When orthorhombic intermetallic Fe3CoPt4Ni4 (space group Pmm2) (+2% [100] uniaxial strain, lateral dimensions fixed) is calculated with DFT-PBE, the magnetic moment is 1.26 μB per atom. When Zr2Au2In (space group P4/mbm) is calculated with DFT-PBE, the density of states within about 0.2 eV of the Fermi level is 0.630 states/eV per atom. We ran PET-OMAD-S (machine-learned potential) on monoclinic VTi3Si2Ge2 (space group Pm) and found that its lowest optical phonon at the zone centre (negative if imaginary) is 141.5 cm⁻¹. We ran SevenNet-0 (machine-learned potential) on perovskite CdSnO3 and found that its volume is 12.7 Å³ per atom. We ran optB88-vdW on tetragonal intermetallic Au2In5 (space group I4/mmm) (at 8 gigapascals) (remark: doubtful) and found that its density of states within about 0.2 eV of the Fermi level is 0.385 states/eV per atom. When rhombohedral strontium magnesium selenide (SrMgSe2) (space group R-3m) (+0.75% (0001) biaxial strain) is calculated with DFT-PBE, the volume is 26.1 Å³ per atom. We ran MEAM (force field) on orthorhombic intermetallic Mn2CoNi (space group Pmmm) (under biaxial strain of +2% in the (001) plane, other dimensions fixed) and found that its energy relative to the unstrained cell is 10.46 meV/atom and its mean in-plane stress, positive in tension is 6.910 GPa. When AgIn (space group C2/m) (+1.5% biaxial strain in the (001) plane) is calculated with DFT-r2SCAN, the volume is 21.5 Å³ per atom. When cubic perovskite BaTiO3 (+1.2% (001) biaxial strain) is calculated with PET-OMat-S (machine-learned potential), the energy relative to the unstrained cell is 3.416 meV/atom and the mean in-plane stress, positive in tension is 3.400 GPa. We ran DFT-PBEsol on tetragonal GaBP2 (space group P-4m2) and found that its shear modulus (Hill average) is 83.95 GPa, its Young's modulus (Hill average) is 203.2 GPa, its elastic constant C11 is 233.7 GPa, its elastic constant C12 is 34.89 GPa and its elastic constant C13 is 72.37 GPa. We ran GW (G0W0 from PBEsol) on wurtzite GeC (space group P63mc) and found that its calculated band gap is 3.17 eV. We ran DFT-PBEsol on a sheet of NbS2 and found that its mean distance to the nearest neighbour is 2.460 Å, its height between the outermost atoms is 3.114 Å, its lattice constant a is 3.299 Å and its mean distance from the Nb site to its 6 nearest neighbours is 2.460 Å. We ran DFT-PBE on rhombohedral titanium vanadium oxide (TiV3O6) (space group R3) and found that its magnetic moment is 0.13 μB per atom. We ran DFT-PBE on orthorhombic intermetallic CuNi3Ag2Sn2 (space group Pmm2) and found that its density of states within about 0.2 eV of the Fermi level is 0.540 states/eV per atom. When hexagonal titanium rhenium sulfide (TiReS4) (space group P-6m2) is calculated with vdW-DF, the magnetic moment is 0.02 μB per atom. When orthorhombic intermetallic AgCu4NiSn2 (space group Amm2) is calculated with MACE-MPA-0 (machine-learned potential) (remark: without LO-TO splitting), the highest zone-center phonon is 192 cm⁻¹.